Computed values

PBEsol on rescaled r²SCAN geometries run on NiSi [Pnma, #62], As_Si–As_Si defect pair, MnP-type structure, 96-site supercell, pair separation 3.77 Å, lattice-site separation 3.80 Å, 2 shared host neighbors (remark: not checked against measurements) finished: pair binding energy (positive when binding is favorable) = 0.000 eV
RPBE on rescaled r²SCAN geometries run on Mo [Im-3m, #229], interstitial-substitutional B-F pair, with F replacing Mo and displaced from the ideal lattice site,, supercell: 108 sites, separation: 1.47 Å, shared host neighbors: none, Mo neighbors: 5 for B, 5 for F (remark: not checked against measurements; may include binding to the vacancy beside F; the interaction reaches far, so further shells and periodic images may matter) finished: pair binding energy (positive when binding is favorable) = 1.622 eV
RPBE on rescaled r²SCAN geometries run on Ru [P63/mmc], Mo-O pair (Mo on Ru's site and interstitial O), 96-site supercell, 3.12 Å apart, sharing 2 host neighbours, O beside 4 Ru (remark: not checked against measurements) finished: pair binding energy (positive when binding is favorable) = -0.035 eV
PBEsol on rescaled r²SCAN geometries run on Cu [Fm-3m, #225], Ni_Cu-C_i pair, separated by 3.13 Å, 3 host atoms adjacent to both, 6 Cu around C, 108-site supercell (remark: not checked against measurements; may not be converged with the k-mesh) finished: pair binding energy (positive when binding is favorable) = -0.043 eV